First-principles data

Al5PtCo2Ir2 [P-1], Al-site Ga (Ga(Al)) (next to 6 Al, 3 Co, 4 Ir and 1 Pt), on 1 of 15 sublattice sites / HSE06 / substitution energy: 0.98 eV
ZnCdSSe [Pmm2], Zn-site Ga (Ga(Zn)) (site 2 of 3), on 1 of 6 sublattice sites / r2SCAN / substitution energy: 1.55 eV
Rh3Ir3Sc2B4 [P2/m], Rh-site Pd (Pd(Rh)) (site 1 of 3), on 1 of 6 sublattice sites / HSE06 / substitution energy: 1.02 eV
W2N3 [Cm], Mo substituting for W (site 1 of 3), 1 in 12 / r2SCAN+rVV10 / substitution energy: -0.06 eV
Pd3Pt12Ru [P4/mmm], Pt-site Ag (Ag(Pt)) (site 4 of 5), on 1 of 24 sublattice sites / PBEsol / substitution energy: 0.46 eV
Ag4BaAs2 [P42/mnm], As-site Se (Se(As)), on 1 of 8 sublattice sites / r2SCAN / substitution energy: -0.81 eV
natisite-type TiNa2GeO5, Ge-site In (In(Ge)), on 1 of 4 sublattice sites / PBEsol / substitution energy: 3.53 eV
Ba2ZrTiO6 [Fm-3m], La substituting for Zr, 1 in 4 / r2SCAN (remark: doubtful) / substitution energy: 4.53 eV